We ran r²SCAN's bands fitted to HSE06's (with spin-orbit coupling) on rhombohedral Bi2 Li5 Mg1 Sb1 Sr1 [No. 160] (temperature: 600, bands: hse06, carriers: holes, doping: 19) and found that its band gap of the bands used, in HSE06 with spin-orbit coupling is 0.61 eV. When rhombohedral Cr1 O24 P6 Ti3 [No. 146] is calculated with Boltzmann equation in r²SCAN, the share of the lattice thermal conductivity that is tunnelling between modes at 300 K by the Boltzmann equation in r2SCAN is 65.36 %, the ratio of the lattice thermal conductivity in r2SCAN at 300 K in the best direction to that in the worst is 1.1, the lattice thermal conductivity in r2SCAN at 300 K in the worst direction is 1.32 W/(m K), the mean width of the phonons, as a share of their frequency, in r2SCAN at 300 K is 6.2 % and the mean lattice thermal conductivity at 300 K by the Boltzmann equation in r2SCAN is 1.37 W/(m K).